[GGA-PBEsol] potassium hexafluororuthenate(V) (KRuF6) (R-3): V/N = 14.8 Å³/atom
[SevenNet-0 (machine-learned potential)] ZnSiO3 (R3c): elastic stiffness constant C44 = 103.5 GPa, Hill-averaged Poisson ratio = 0.268, longitudinal wave velocity of the polycrystalline aggregate = 8.307 km s⁻¹, polycrystalline transverse sound velocity = 4.678 km s⁻¹, elastic Debye temperature θD = 753.0 K
[r²SCAN] Sr2CaLaNi8 (R3m), at 4 GPa: relative volume variation = -3.848 %
[SevenNet-l3i5 (machine-learned potential)] La2PdAgO6 (R-3): heat of formation = -1.85 eV per atom
[GGA-PBEsol] Ni3N (P6322), +2% biaxial strain in the (10-10) plane: V/N = 9.7 Å³/atom
[HSE] ordered AlP0.5As0.5 (P-4m2): theoretical E_gap = 2.07 eV
[GGA-PBEsol] Ru4PdGa5 (P4/mmm) (remark: without LO-TO splitting): maximum zone-center phonon frequency (no LO-TO splitting) = 230 cm-1
[CHGNet 0.3.0 (machine-learned potential)] LaAu6Si2 (P4/mmm), -0.8% biaxial strain in the (001) plane: V/N = 19.2 Å³/atom